Computed values

| formula | case | theory | remark | result |
|---|---|---|---|---|
| the reaction CH2NCH* → CH2N* + CH* on Si-terminated tetragonal MoSi2(112) | - | harmonic transition-state theory on rev-vdW-DF2 | this method missed its lab check on barriers; the surface itself rearranges | lg(k_fwd/s⁻¹) at 200 °C -1.7; lg(k_fwd/s⁻¹) at 300 °C 0.9; lg(k_fwd/s⁻¹) at 400 °C 2.8; log10 of the reverse rate coefficient in s⁻¹ per surface site at 300 °C, for unit coverages of the reacting species -4.5 |
| surface reaction BBB_ads → B2_ads + B_ads on single-crystal Ir(111) | - | harmonic transition-state theory on RPBE//rev-vdW-DF2 | - | lg(k_fwd/s⁻¹) at 200 °C 5.7; lg(k_fwd/s⁻¹) at 300 °C 7.0; lg(k_fwd/s⁻¹) at 400 °C 7.9; log10 of the reverse rate coefficient in s⁻¹ per surface site at 300 °C, for unit coverages of the reacting species 6.5 |
| Mo(CO)₃* dissociation into Mo(CO)₂* and CO* on Mo(111) | - | harmonic transition-state theory on rev-vdW-DF2 | this method missed its lab check on barriers | lg(k_fwd/s⁻¹) at 200 °C 9.7; lg(k_fwd/s⁻¹) at 300 °C 9.8; lg(k_fwd/s⁻¹) at 400 °C 10.0; log10 of the reverse rate coefficient in s⁻¹ per surface site at 300 °C, for unit coverages of the reacting species 10.5 |
| reaction Al(hfac)(CH3)* → Al(CH3)* + hfac* on Rh(111) | hfac: hexafluoroacetylacetonate | harmonic transition-state theory on rev-vdW-DF2 | this method missed its lab check on barriers | lg(k_fwd/s⁻¹) at 200 °C 0.7; lg(k_fwd/s⁻¹) at 300 °C 3.0; lg(k_fwd/s⁻¹) at 400 °C 4.6; log10 of the reverse rate coefficient in s⁻¹ per surface site at 300 °C, for unit coverages of the reacting species 11.7 |
| the reaction CNH* → CN* + H* on Mo/N-terminated β-Mo2N(001) | - | harmonic transition-state theory on rev-vdW-DF2 | this method missed its lab check on barriers; the program warned about an electronic state | lg(k_fwd/s⁻¹) at 200 °C 5.7; lg(k_fwd/s⁻¹) at 300 °C 7.0; lg(k_fwd/s⁻¹) at 400 °C 8.0 |
| AlH(N(CH₃)₃)* dissociation to Al(N(CH₃)₃)* and H* on the Ru(0001) surface | - | harmonic transition-state theory on RPBE//rev-vdW-DF2 | - | lg(k_fwd/s⁻¹) at 200 °C 12.8; lg(k_fwd/s⁻¹) at 300 °C 13.0; lg(k_fwd/s⁻¹) at 400 °C 13.1; log10 of the reverse rate coefficient in s⁻¹ per surface site at 300 °C, for unit coverages of the reacting species 12.3 |
| the reaction Al(CH3)Cl* → AlCl* + CH3* on Al-terminated θ-CuAl2(001) | - | harmonic transition-state theory on r²SCAN+rVV10//rev-vdW-DF2 | the same calculation in rev-vdW-DF2 missed its lab check on barriers | lg(k_fwd/s⁻¹) at 200 °C 5.7; lg(k_fwd/s⁻¹) at 300 °C 6.9; lg(k_fwd/s⁻¹) at 400 °C 7.8; log10 of the reverse rate coefficient in s⁻¹ per surface site at 300 °C, for unit coverages of the reacting species 10.4 |
| surface decomposition of CH₂NH₂* to CH₂NH* + H* on the Si termination of TiSi₂(111) in the C54 phase | - | harmonic transition-state theory on RPBE//rev-vdW-DF2 | - | lg(k_fwd/s⁻¹) at 200 °C 2.6; lg(k_fwd/s⁻¹) at 300 °C 4.3; lg(k_fwd/s⁻¹) at 400 °C 5.5; log10 of the reverse rate coefficient in s⁻¹ per surface site at 300 °C, for unit coverages of the reacting species 3.1 |